4H-SiC, Cu_C defect, 4H polytype, quasi-cubic (k) C site, neutral, 3 unpaired electrons, averaged over directions by r²SCAN + T-matrix and Boltzmann transport (remark: this method missed its lab check; leaves out scattering by the defect's spin or reorientation) → threshold defect concentration (10% decrease in lattice thermal conductivity κ_lat, 300 K) 1.6e+18 per cm³, threshold defect concentration (50% decrease in lattice thermal conductivity κ_lat, 300 K) 5.2e+19 per cm³
MgO in Fm-3m, No. 225, Mn_Mg defect, neutral, 5 unpaired electrons by PBEsol (partly with r²SCAN force constants) + T-matrix and Boltzmann transport (remark: the same calculation in r2SCAN missed its lab check; leaves out scattering by the defect's spin or reorientation) → threshold defect concentration (10% decrease in lattice thermal conductivity κ_lat, 300 K) 5.6e+19 per cm³
zinc-blende GeSi in F-43m, Pb on Si's site, ordered model, neutral by PBEsol (partly with r²SCAN force constants) + T-matrix and Boltzmann transport (remark: the same calculation in r2SCAN missed its lab check; the real, disordered material conducts heat much less well) → threshold defect concentration (10% decrease in lattice thermal conductivity κ_lat, 300 K) 9.2e+17 per cm³, threshold defect concentration (50% decrease in lattice thermal conductivity κ_lat, 300 K) 3.5e+19 per cm³
wurtzite AlN in P6_3mc, No. 186, Fe_i defect, charge +2, no free-carrier scattering, averaged over directions by HSE06 (partly with r²SCAN force constants) + T-matrix and Boltzmann transport (remark: the same calculation in r2SCAN missed its lab check on dopants that give free carriers; the defect's scattering is probably a little low) → threshold defect concentration (10% decrease in lattice thermal conductivity κ_lat, 300 K) 8.1e+18 per cm³, threshold defect concentration (50% decrease in lattice thermal conductivity κ_lat, 300 K) 9.9e+19 per cm³
ZnInGaO4 in R3m, Fe on Ga's site, ordered model, charge +1, 4 unpaired electrons, no free-carrier scattering, averaged over directions by r²SCAN + T-matrix and Boltzmann transport (remark: this method missed its lab check on dopants that give free carriers; the defect's scattering is probably a little low; leaves out scattering by the defect's spin or reorientation; the change in the bonds probably reaches beyond the atoms calculated; the real, disordered material conducts heat much less well) → threshold defect concentration (10% decrease in lattice thermal conductivity κ_lat, 300 K) 3.4e+20 per cm³
corundum (Al2O3), P_Al defect, charge +2, no free-carrier scattering, averaged over directions by r²SCAN + T-matrix and Boltzmann transport (remark: this method missed its lab check on dopants that give free carriers; the defect's scattering is probably a little low) → threshold defect concentration (10% decrease in lattice thermal conductivity κ_lat, 300 K) 8.8e+19 per cm³
wurtzite ZnO, Be_Zn defect, neutral, averaged over directions by PBEsol (partly with r²SCAN force constants) + T-matrix and Boltzmann transport (remark: the same calculation in r2SCAN missed its lab check) → threshold defect concentration (10% decrease in lattice thermal conductivity κ_lat, 300 K) 4.5e+19 per cm³, threshold defect concentration (50% decrease in lattice thermal conductivity κ_lat, 300 K) 5.5e+20 per cm³
c-Si, Ir_Si defect, charge +1, no free-carrier scattering by PBEsol (partly with r²SCAN force constants) + T-matrix and Boltzmann transport (remark: the same calculation in r2SCAN missed its lab check on dopants that give free carriers; from a small supercell, whose images affect the defect strongly) → threshold defect concentration (10% decrease in lattice thermal conductivity κ_lat, 300 K) 1.6e+18 per cm³, threshold defect concentration (50% decrease in lattice thermal conductivity κ_lat, 300 K) 4.6e+19 per cm³
Ge-I, Li_Ge defect, charge -1, 2 unpaired electrons, no free-carrier scattering by PBEsol (partly with r²SCAN force constants) + T-matrix and Boltzmann transport (remark: the same calculation in r2SCAN missed its lab check on dopants that give free carriers; leaves out scattering by the defect's spin or reorientation; rough, as its electronic state depends on the k-points; the host's gap nearly or wholly closes in this functional; rough, as an atom is too loosely held to be harmonic) → threshold defect concentration (10% decrease in lattice thermal conductivity κ_lat, 300 K) 2.5e+18 per cm³, threshold defect concentration (50% decrease in lattice thermal conductivity κ_lat, 300 K) 4.8e+19 per cm³
ZB InAs, Al_In defect, neutral by PBEsol (partly with r²SCAN force constants) + T-matrix and Boltzmann transport (remark: the same calculation in r2SCAN missed its lab check; the host's gap nearly or wholly closes in this functional) → threshold defect concentration (10% decrease in lattice thermal conductivity κ_lat, 300 K) 3.1e+19 per cm³, threshold defect concentration (50% decrease in lattice thermal conductivity κ_lat, 300 K) 5.2e+20 per cm³
cubic BN, H_i defect, neutral, 1 unpaired electron by PBEsol (partly with r²SCAN force constants) + T-matrix and Boltzmann transport (remark: the same calculation in r2SCAN missed its lab check; leaves out scattering by the defect's spin or reorientation; from a small supercell, whose images affect the defect strongly) → threshold defect concentration (10% decrease in lattice thermal conductivity κ_lat, 300 K) 1.5e+19 per cm³, threshold defect concentration (50% decrease in lattice thermal conductivity κ_lat, 300 K) 2.5e+20 per cm³
cubic BAs, Na_i defect, charge +1, no free-carrier scattering by r²SCAN + T-matrix and Boltzmann transport (remark: this method missed its lab check on dopants that give free carriers) → threshold defect concentration (10% decrease in lattice thermal conductivity κ_lat, 300 K) 4.7e+17 per cm³, threshold defect concentration (50% decrease in lattice thermal conductivity κ_lat, 300 K) 5.3e+18 per cm³
wurtzite BeO in P6_3mc, No. 186, Ge_Be defect, charge +2, no free-carrier scattering, averaged over directions by r²SCAN + T-matrix and Boltzmann transport (remark: this method missed its lab check on dopants that give free carriers; the defect's scattering is probably a little low) → threshold defect concentration (10% decrease in lattice thermal conductivity κ_lat, 300 K) 5.7e+18 per cm³, threshold defect concentration (50% decrease in lattice thermal conductivity κ_lat, 300 K) 6.7e+19 per cm³
zincblende InP in F-43m, No. 216, Al_In defect, neutral by HSE06 (partly with r²SCAN force constants) + T-matrix and Boltzmann transport (remark: the same calculation in r2SCAN missed its lab check) → threshold defect concentration (10% decrease in lattice thermal conductivity κ_lat, 300 K) 7.6e+18 per cm³, threshold defect concentration (50% decrease in lattice thermal conductivity κ_lat, 300 K) 1.1e+20 per cm³
cubic BP, Sb_B defect, neutral by PBEsol (partly with r²SCAN force constants) + T-matrix and Boltzmann transport (remark: the same calculation in r2SCAN missed its lab check; rough, as its electronic state depends on the k-points) → threshold defect concentration (10% decrease in lattice thermal conductivity κ_lat, 300 K) 1.8e+18 per cm³, threshold defect concentration (50% decrease in lattice thermal conductivity κ_lat, 300 K) 2.7e+19 per cm³
zincblende GaAs, F_As defect, neutral, F relaxed off the site, like an interstitial beside a vacancy by r²SCAN + T-matrix and Boltzmann transport (remark: this method missed its lab check) → threshold defect concentration (10% decrease in lattice thermal conductivity κ_lat, 300 K) 6.3e+18 per cm³, threshold defect concentration (50% decrease in lattice thermal conductivity κ_lat, 300 K) 8.1e+19 per cm³
monoclinic ZrO2 in P2_1/c, No. 14, Sb_Zr defect, charge +1, no free-carrier scattering, averaged over directions by r²SCAN + T-matrix and Boltzmann transport (remark: this method missed its lab check on dopants that give free carriers; the defect's scattering is probably a little low; the host's anharmonic force constants fit less well than usual) → threshold defect concentration (10% decrease in lattice thermal conductivity κ_lat, 300 K) 4.5e+19 per cm³, threshold defect concentration (50% decrease in lattice thermal conductivity κ_lat, 300 K) 8.1e+20 per cm³
corundum-type Ga2O3, C_O defect, charge +4, C relaxed off the site, like an interstitial beside a vacancy, no free-carrier scattering, averaged over directions by PBEsol (partly with r²SCAN force constants) + T-matrix and Boltzmann transport (remark: the same calculation in r2SCAN missed its lab check on dopants that give free carriers; the defect's scattering is probably a little low) → threshold defect concentration (10% decrease in lattice thermal conductivity κ_lat, 300 K) 1.1e+19 per cm³, threshold defect concentration (50% decrease in lattice thermal conductivity κ_lat, 300 K) 1.8e+20 per cm³
B3 AlSb, P_Sb defect, neutral by HSE06 (partly with r²SCAN force constants) + T-matrix and Boltzmann transport (remark: the same calculation in r2SCAN missed its lab check) → threshold defect concentration (10% decrease in lattice thermal conductivity κ_lat, 300 K) 4.4e+18 per cm³, threshold defect concentration (50% decrease in lattice thermal conductivity κ_lat, 300 K) 8.9e+19 per cm³
β-Si3N4 in P63/m, Li on Si's site, charge -3, no free-carrier scattering, averaged over directions by PBEsol (partly with r²SCAN force constants) + T-matrix and Boltzmann transport (remark: the same calculation in r2SCAN missed its lab check on dopants that give free carriers; the defect's scattering is probably a little low; this method makes the pure crystal's conductivity far too high; a defect's relative effect may be much too large) → threshold defect concentration (10% decrease in lattice thermal conductivity κ_lat, 300 K) 7.5e+18 per cm³, threshold defect concentration (50% decrease in lattice thermal conductivity κ_lat, 300 K) 1.1e+20 per cm³
bixbyite In2O3 in Ia-3, Zr on In's site, C2-symmetric In site, charge +1, no free-carrier scattering by PBEsol (partly with r²SCAN force constants) + T-matrix and Boltzmann transport (remark: the same calculation in r2SCAN missed its lab check on dopants that give free carriers; the defect's scattering is probably a little low) → threshold defect concentration (10% decrease in lattice thermal conductivity κ_lat, 300 K) 4.9e+20 per cm³
rutile SnO2 in P4_2/mnm, No. 136, Sb_Sn defect, charge +1, no free-carrier scattering, averaged over directions by r²SCAN + T-matrix and Boltzmann transport (remark: this method missed its lab check on dopants that give free carriers; the defect's scattering is probably a little low) → threshold defect concentration (10% decrease in lattice thermal conductivity κ_lat, 300 K) 2.9e+20 per cm³
monoclinic HfO2, Si_Hf defect, neutral, Si relaxed off the site, averaged over directions by r²SCAN + T-matrix and Boltzmann transport (remark: this method missed its lab check; the host's anharmonic force constants fit less well than usual) → threshold defect concentration (10% decrease in lattice thermal conductivity κ_lat, 300 K) 2.8e+19 per cm³, threshold defect concentration (50% decrease in lattice thermal conductivity κ_lat, 300 K) 4.1e+20 per cm³
zinc-blende GaSb in F-43m, F on Sb's site, neutral, F relaxed off the site, like an interstitial beside a vacancy by HSE06 (partly with r²SCAN force constants) + T-matrix and Boltzmann transport (remark: the same calculation in r2SCAN missed its lab check; from a small supercell, whose images affect the defect strongly) → threshold defect concentration (10% decrease in lattice thermal conductivity κ_lat, 300 K) 2.6e+18 per cm³, threshold defect concentration (50% decrease in lattice thermal conductivity κ_lat, 300 K) 3.7e+19 per cm³